First-principles data

Crystal  Space group  Method  Result
BiGaSbO6  P-31c  DFT-r2SCAN  minimum Ga–O interatomic distance 1.98 angstrom; minimum Sb–O interatomic distance 1.98 angstrom; minimum Bi–O interatomic distance 2.27 angstrom
Mg5Ga4Sn  P4/mmm  DFT-r2SCAN  dip position in the reflection spectrum 510 nm; reflectance at the local minimum of the reflection spectrum 65 %
Cs3Fe2I8  C2/m  r2SCAN+U+rVV10  average Bader volume of Cs 42.0 Å3; average Bader volume of Fe 15.0 Å3; average Bader volume of I 55.0 Å3
RbLaGe2Cl8  P-1  r2SCAN+rVV10  me* at 14° from the ab-plane normal 1.4 m_0; effective electron mass along a direction 19° from [010] 4.8 m_0; effective mass of electrons at an angle of 23° to the crystallographic a axis 12 m_0